Computed values

1. isolated neutral Ne–Mn atom pair, lowest electronic state found, relative to the separate atoms: scalar-relativistic r²SCAN (remark: not checked against measurements) interaction potential at an internuclear distance of 0.9 Å 71.56 eV, interaction potential at an internuclear distance of 1 Å 46.21 eV, interaction potential at an internuclear distance of 1.1 Å 29.49 eV, interaction potential at an internuclear distance of 1.2 Å 18.91 eV, interaction potential at an internuclear distance of 1.3 Å 12.40 eV, interaction potential at an internuclear distance of 1.4 Å 7.887 eV
2. gaseous c-C4F7, name: heptafluorocyclobutyl radical: binary-encounter-Bethe (BEB) theory on Hartree-Fock orbitals with an ωB97M-V threshold (remark: not checked against measurements) total cross section for ionization by electron impact at 100 eV 11.3 Å², total cross section for ionization by electron impact at 200 eV 10.8 Å², total cross section for ionization by electron impact at 500 eV 7.29 Å², total cross section for ionization by electron impact at 1000 eV 4.69 Å²
3. bare monoclinic ZrO2(-111), surface Zr atom (bonded to 6 O, and to N of the adsorbate; 0.8 Å below the adsorbate-free surface's top heavy atom) beside the adsorbed product of the step SiMe3(NMe2) → SiMe3* + NMe2*, coverage 0.75 per nm²: r²SCAN ΔSCF on r²SCAN+rVV10 geometries (remark: its lab check passed, but had no case like this; its calibration, in a metal, may not carry over; the product may have lower forms; less sure for a transition metal in a compound) Zr 3d5/2 binding energy (referenced to the vacuum level of the adsorbate-free surface, calibrated to one measured line) 186.90 eV
4. aluminum antimonide (#216), In(Al), neutral, 1e20 defects/cm³: HSE06 (partly with r²SCAN force constants) + T-matrix and Boltzmann transport (remark: the same calculation in r2SCAN missed its lab check) lattice thermal conductivity at 300 K with defect scattering from the mass difference only 37.8 W/mK, phonon thermal conductivity at 300 K with defect-induced force-constant changes but no mass difference 56.6 W/mK
5. OH-terminated amorphous SiO2 (4.1 OH nm⁻²), reaction O-H* + HfCp2Cl2 → O-Hf(C5H5)2Cl* + HCl (HfCp2Cl2 = dichlorobis(cyclopentadienyl)hafnium) at a full inhibitor layer of (dimethylamino)trimethylsilane (bound by SiMe3(NMe2) + H* → SiC3H9* + C2H7N; 2.8 per nm²), 1.45 nm² cell, gas at 10 Pa: transition-state theory on optB88-vdW//r²SCAN+rVV10 (remark: not checked against measurements; a higher saddle may lie on the way; one patch of a glass that a learned potential made; the slab has a lower form; with estimated vibrations) log₁₀ of the net reaction rate per surface site (s⁻¹) at 150 °C, side reactions ignored -31.3, log₁₀ of the net reaction rate per surface site (s⁻¹) at 250 °C, side reactions ignored -25.9, log₁₀ of the net reaction rate per surface site (s⁻¹) at 350 °C, side reactions ignored -22.3
6. hydroxylated monoclinic HfO2(-111), with 2.3 terminal OH and 2.3 bridging OH per nm², Cl atom (in Cl4Ta; bonded to Ta, and to Hf of the surface; Cl-Ta 2.49 Å, Cl-surface Hf 2.59 Å) of the adsorbed product of the step O-H* + TaCl5 → O-TaCl4* + HCl, coverage 0.76 per nm²: PBEsol ΔSCF on r²SCAN+rVV10 geometries (remark: not checked against measurements; the product may have lower forms) Cl 2p3/2 XPS chemical shift from gas-phase TaCl5 (reference averaged over its chemically distinct Cl atoms bonded to Ta) -1.85 eV
7. anatase TiO2:N,H (1 N replacing O, 1 interstitial H, 16-formula-unit cell), lowest arrangement found, stress-free, space group Pm, the ideal anatase cell's axes a ≤ b: DFT (PBEsol) (remark: the same calculation in PBEsol on the r2SCAN+rVV10 structure missed its lab check) ε_∞ along a 6.89, bb component of the electronic dielectric tensor 6.98, optical permittivity ε_∞ along c 6.31
8. a-InGaZnO (In:Ga:Zn = 2:1:1), O atom (bonded to 3 In; 3.43 Å from the defect) at an O vacancy holding two H (charge 0; as two H on metals; the missing O was bonded to 2 In and 2 Zn; nearest metals Zn at 2.0 Å, In at 2.1 Å, In at 2.2 Å, Zn at 2.5 Å and Zn at 3.4 Å): r2SCAN meta-GGA (remark: not checked against measurements; a learned potential made the glass; with the core hole its sign may differ) initial-state ΔBE(O 1s) vs. the O mean in the defect-free film -0.18 eV, initial-state O 1s core-level binding energy shift relative to the same atom in the defect-free structure 0.26 eV
9. surface decomposition of AlHCl2* to AlHCl* + Cl* on the Al termination of Al3Ta(110): harmonic transition-state theory on RPBE//rev-vdW-DF2 log10 of the forward rate coefficient in s⁻¹ at 200 °C 7.6, log10 of the forward rate coefficient in s⁻¹ at 300 °C 8.6, log10 of the forward rate coefficient in s⁻¹ at 400 °C 9.2, log10 of the reverse rate coefficient in s⁻¹ per surface site at 300 °C, for unit coverages of the reacting species 12.1, log10 of the reactive sticking probability at 300 °C 0.0
10. interstitial H in amorphous In-Ga-Zn oxide (In:Ga:Zn = 4:1:1), charge -1, with H bonded to Zn at 1.74 Å, In at 2.32 Å, In at 2.37 Å, and 2.50 Å from the nearest O: r2SCAN meta-GGA (remark: a learned potential made the glass; this method's wavenumbers just missed their lab check) top harmonic frequency among the H vibrations 1223 1/cm, Bader charge of H -0.51 e
11. a-InGaZnO (In:Ga:Zn = 4:2:3), Ga atom (bonded to 4 O; 3.45 Å from the defect) at an O vacancy holding one H (charge -1; as H on metal; the missing O was bonded to 2 In and 1 Zn; nearest metals In at 1.7 Å, In at 2.1 Å, Zn at 2.1 Å, In at 3.4 Å and In at 3.5 Å): LAK on r²SCAN geometries (remark: such values missed their lab check; a learned potential made the glass; metals trap two of the electrons, and in HSE06 such forms are almost never as stable as charge +1) ⁷¹Ga quadrupole coupling constant (C_Q) -9.7 MHz
12. α-titanium (#194), Ge(Ti): RPBE (remark: the same calculation in PBEsol missed its lab check) trace of the relaxation volume tensor -4.8 Å3, rate of change of formation energy with (001) in-plane biaxial tensile strain 47 meV/%, ∂E_form/∂ε for [100] uniaxial loading with free lateral relaxation, tensile strain positive 14 meV/%
13. zinc-blende GaAs (F-43m), N on As's site, neutral, 1e20 defects/cm³: r²SCAN + T-matrix and Boltzmann transport (remark: this method missed its lab check) κ_ph at T = 200 K 46.3 W/mK, κ_ph at T = 400 K 23.9 W/mK, κ_ph at T = 600 K 16.0 W/mK
14. aq. reaction producing CH3COOH + GeF2(OH)(GeH3) from CH3C(O)OOH + GeHF2(GeH3), undissociated molecules at 1 mol/L in pure water, no explicit solvent: ωB97M-V/C-PCM//B3LYP-D4 (remark: checked against only a few measurements) Gibbs free energy of reaction at 25 °C -381.7 kJ/mol
15. monolayer h-BN, reaction HfCl4 → HfCl3* + Cl* (dissociative adsorption), 1.35 nm² cell: rev-vdW-DF2//r²SCAN+rVV10 (remark: not checked against measurements) binding energy of the reactant to the surface (negative if bound) -0.40 eV, energy change on forming the product from the separated reactants 2.00 eV
16. alpha-Al2O3 (R-3c), N on O's site next to a vacancy of Al, charge -3, spin 1/2, about C1 symmetry, nucleus: O with 3 Al at 1.76 to 1.85 Å, 2.7 Å from the atom with the most spin: HSE06 hybrid DFT ¹⁷O principal hyperfine coupling constant (smallest in magnitude) -5.47 MHz, ¹⁷O A-tensor eigenvalue of intermediate magnitude -5.49 MHz, ¹⁷O principal hyperfine coupling constant (largest in magnitude) -13.8 MHz, core-polarization contribution to the ¹⁷O isotropic hyperfine coupling constant 1.85 MHz
17. ZrO2 (polar orthorhombic Pca2₁) doped with Sc on 6.25% of the cation sublattice and charge-balanced by vacancies on 1.56% of O sites, stress-free, one quasi-random Zr30Sc2O63 cell, single domain, axis 1 the long one and 3 along the polarization as counted from fluorite: HSE06 hybrid DFT (remark: not checked against measurements) piezoelectric strain constant d33 -1.3 pm/V, piezoelectric strain constant d31 -3.7 pm/V, piezoelectric strain constant d32 -2.5 pm/V, piezoelectric strain constant d15 -3.6 pm/V, piezoelectric strain constant d24 7.6 pm/V, d33,f (clamped film, along c) -2.99 pm/V
18. a free-standing (110) film of 4 cation layers cut from rutile (P42/mnm) GeO2, in-plane lattice relaxed, with areas as cut, bare: one-shot HSE06 on r²SCAN+rVV10 orbitals and geometries (remark: not checked against measurements; the k-mesh can miss a band edge) EA (bulk band edge, mean of both faces) 5.80 eV
19. P substituting for Ni at the coincidence interface of NiAl(110) with bcc Ta(110), most stable site, one solute atom per 0.70 nm², matched at 2:3 surface cells, rotated by 0°, Ta strained by 0.1% and 0.1%: r2SCAN meta-GGA (remark: an idealized interface, with no sites tried inside the Ta) nearest Ni neighbor distance of the P solute 2.16 Å, nearest Al neighbor distance of the P solute 2.37 Å, nearest Ta neighbor distance of the P solute 2.39 Å, q_Bader of the P solute -1.99 e, P solute Voronoi volume 13.8 Å3
20. clean Si(001) 2×1, reaction SiHCl3(g) → SiCl3* + H* (dissociative adsorption) at the two atoms of one dimer (bare Si and bare Si), 2.36 nm² cell: r²SCAN+rVV10 ZPE correction to the activation barrier, relative to the adsorbed state -0.03 eV, ΔZPE of the transition state relative to the separated reactants -0.02 eV, zero-point vibrational energy (ZPVE) correction to the adsorption energy of the reactant before it reacts 0.01 eV, ZPE correction to the reaction energy, separated reactants → product 0.02 eV
21. O vacancy next to 2 substitutional N on 2 neighboring O sites, near the interface of amorphous HfO2 on amorphous InGaZn4O7, 0.6 Å into the amorphous InGaZn4O7 from interface 1: HISS (remark: one site in one model; the defect moves or rebonds away from this site; includes a wider rearrangement of the stack; the same calculation in HSE06 missed its lab check) trap energy E_T − E_V for the +4/+2 transition, with respect to the a-InGaZn4O7 valence band 1.58 eV
22. amorphous InGaZnO4 of low density (5.53 g/cm³), H atom (neighbours Ga at 1.64 Å (which has 3 O), In at 2.11 Å (5 O); nearest O at 2.73 and 2.76 Å) at an O vacancy holding two H (charge 0; as two H on metals; the missing O was bonded to 3 In and 1 Ga; nearest metals Ga at 1.9 Å, In at 2.3 Å, In at 2.4 Å, In at 2.8 Å and In at 3.6 Å): r2SCAN meta-GGA (remark: such values missed their lab check, which had only other elements; a learned potential made the glass; includes a lasting rearrangement of the glass) ²H quadrupolar coupling constant (C_Q) 0.062 MHz, EFG asymmetry parameter η 0.31
23. amorphous GaZnO_x (Ga/Zn = 1/5), Zn atom (neighbours O at 1.88, 1.92, 1.99 and 2.20 Å; nearest metal Zn at 2.62 Å; 4.67 Å from the defect) at an O vacancy (charge +1; the missing O was bonded to 5 Zn; nearest metals Zn at 2.2 Å, Zn at 2.2 Å, Zn at 2.3 Å, Zn at 2.4 Å and Zn at 2.7 Å): HSE06 on r²SCAN geometries (remark: not checked against measurements; a learned potential made the glass; it may ionize in a larger cell; the isotropic part lacks core polarization; this form is never the stable one in HSE06) A_iso(⁶⁷Zn) 12.4 MHz, smallest-magnitude principal value of the ⁶⁷Zn hyperfine tensor 11.5 MHz, intermediate-magnitude principal value of the ⁶⁷Zn hyperfine tensor 11.8 MHz, ⁶⁷Zn HFC tensor principal value of greatest magnitude 13.8 MHz
24. interstitial-type O defect near the boundary of non-crystalline Al2O3 on non-crystalline InGaZnO4, 1.5 Å into the amorphous InGaZnO4 from interface 1, bonded to 1 O at charge +2, bonded to 1 Al + 1 Ga at charge -2: HSE06 hybrid DFT (remark: one site in one model; shallow levels aren't counted; includes a wider rearrangement of the stack; the defect moves or rebonds away from this site; its depth differs with its charge) stable defect charge at E_F − E_V = 0, with E_V that of a-InGaZnO4 2 e, stable charge state at the CBM of amorphous InGaZnO4 -2 e
25. the aqueous cleavage of the Si-N bond of Si(NH2)2(OH)-NHSiH3 (a cluster model of silicon nitride) by NH2OH (by its O), 3 further explicit waters, etchant at 1 mol/L, associative path: PBE0-D3(BJ)/SMD//B3LYP-D4 (remark: this method missed its lab check) free energy of the pre-reaction complex with respect to the isolated reactants at 25 °C 11.9 kJ/mol, activation free energy from the separated reactants to the first transition state (Si–O bond formation) at 25 °C 55.7 kJ/mol, free energy of intermediate 1 (adduct) at 25 °C with respect to the separated reactants 14.9 kJ/mol, G(INT2, adduct) − G(separated reactants) at 25 °C -7.7 kJ/mol, Gibbs free energy change at 25 °C from the separated reactants to the third transition state (2 H transfers) 49.3 kJ/mol, ΔG(INT3, adduct) vs. separated reactants at 25 °C 30.3 kJ/mol
26. aq. reaction producing SiF2(GeH3)(OGeH3) + H2O from SiF2(GeH3)2 + H2O2, undissociated molecules at 1 mol/L in pure water, no explicit solvent: r²SCAN-D4/SMD//B3LYP-D4 (remark: checked against only a few measurements) Gibbs free energy of reaction at 25 °C -466.4 kJ/mol
27. Hf0.5Zr0.5O2 (polar orthorhombic Pca2₁) doped with Ga on 6.25% of the cation sublattice and charge-balanced by vacancies on 1.56% of O sites, stress-free, one quasi-random Hf15Zr15Ga2O63 cell, lowest unconstrained path found for polarization reversal in 32 formula units: r2SCAN meta-GGA (remark: not checked against measurements) switching barrier E_b 28.3 meV per formula unit
28. [Ni(H2PO4)(H2O)5]⁺ cation in water, octahedral, triplet, ligand bound by 1 phosphoryl O, protonated at phosphoryl O ×2; ligand, in any protonation state: phosphate: B3LYP-D4/C-PCM with no outer waters length of the O–H bond to the most positive H atom 0.973 Å, ZPE correction 429.5 kJ/mol, coordination number of nickel 6
29. bare tungsten(110), tetrakis(dimethylamido)hafnium adsorbed on a full inhibitor layer of (dimethylamino)trimethylsilane (bound by SiMe3(NMe2) → SiC5H14N* + ½ H2; 2.0 per nm²), 1.48 nm² cell: r²SCAN+rVV10 (remark: not checked against measurements) adsorption energy of the intact molecule, negative when bound -0.69 eV
30. H2* → 2 H* on CH2CHCH2-precovered Ir(111) (2.9 CH2CHCH2/nm²), 1.03 nm² cell: optB88-vdW//rev-vdW-DF2 (remark: the same calculation in rev-vdW-DF2 missed its lab check on clean surfaces' barriers; the saddle is mainly another motion than the bond's breaking; the clean surface's value is doubtful) ΔΔE_TS (covered − clean, each vs. gas phase) 0.04 eV
31. (001)-oriented monoclinic HfO2 between (001)-oriented TaC electrodes, O atom (bonded to 3 Hf at 2.02 to 2.38 Å and 1 Ta at 2.20 Å; 2.1 Å into the monoclinic HfO2(001) from the electrode's outer plane) in a stack: r²SCAN ΔSCF (remark: atoms' shifts narrowly missed their lab check; one small model of the interface; the shift's zero is unsure by a few tenths of an eV) O 1s binding energy shift relative to the average in monoclinic HfO2(001) at 3 to 5.5 Å from the metal -0.17 eV
32. elementary step HCN* → CH* + N* on F-covered Ru(0001) with 7.9 preadsorbed F atoms per nm², 1.02 nm² cell: harmonic transition-state theory on optB88-vdW//rev-vdW-DF2 (remark: the same calculation in rev-vdW-DF2 missed its lab check on clean surfaces' barriers; the layer rearranges into a higher form than its reference, and a lower one may exist; the barrier may be too low, as DFT didn't follow the whole path; any barrier to entering the layer is left out) log10 of the reactive sticking probability at 300 °C, assuming no blocking by the layer -1.9